## Cu2MgSiTe2S2 in C2
DD-r²SCANH with spin-orbit coupling results
difference between the lowest direct and fundamental band gaps (E$_{dir}$ − E$_g$) in DD-r2SCANH: 0.00 eV